* bare W(110) slab, bis(tert-butylimido)bis(dimethylamido)molybdenum adsorbed on a full inhibitor layer of pyridine (bound by pyridine → C5H4N* + ½ H2; 4.7 per nm²), less one molecule per cell,, 1.48 nm² cell: optB88-vdW//r2SCAN+rVV10 (remark: not checked against measurements) adsorption energy of the intact molecule, negative when bound -1.24 eV
* methylated a-SiO₂ (SiOCH model) with 2.8 Si-CH₃ and 1.4 OH per nm², tris(acetylacetonato)ruthenium adsorbed on a full inhibitor layer of (dimethylamino)trimethylsilane (bound by SiMe3(NMe2) + H* → SiC3H9* + C2H7N; 0.7 per nm²), 1.45 nm² cell: r2SCAN+rVV10 (remark: not checked against measurements; crowded by its periodic images; one patch of a glass that a learned potential made; the slab may have a lower form) adsorption energy of the intact molecule, negative when bound -1.11 eV
* a-Si₃N₄ with 4.3 NH₂/nm² and 4.3 NH/nm², tricarbonyl(trimethylenemethane)ruthenium adsorbed on a full inhibitor layer of 2,2,6,6-tetramethyl-3,5-heptanedione (enol) (bound by Hthd + NH2* → C11H19O2* + NH3; 1.7 per nm²), less one molecule per cell,, 1.16 nm² cell: HSE06-D3(BJ)//r2SCAN+rVV10 (remark: not checked against measurements; one patch of a glass that a learned potential made; the reference layer relaxed to a lower form; the slab has a lower form) adsorption energy of the intact molecule, negative when bound -0.79 eV
* a-Al₂O₃ slab with 7.2 surface OH per nm², 1,3-dimethylimidazol-2-ylidene adsorbed, 1.11 nm² cell: ωB97M-V//r2SCAN+rVV10 (remark: not checked against measurements; one patch of a glass that a learned potential made; the slab has a lower form) adsorption energy of the intact molecule, negative when bound -1.93 eV